Computed values

compound	space group	method	remark	electron effective mass m* [mₑ]
TlIn<sub>4</sub>I<sub>5</sub>	Immm	PBEsol	doubtful	0.24
Sr<sub>2</sub>BiSbO<sub>4</sub>BrCl	Pm	PBEsol	-	0.87